{"formula": "Fe3RuZn12", "sg": "Amm2", "xc": "DFT (PBEsol)", "remark": "not the ground state", "magnetic moment [μB per atom]": 0.28}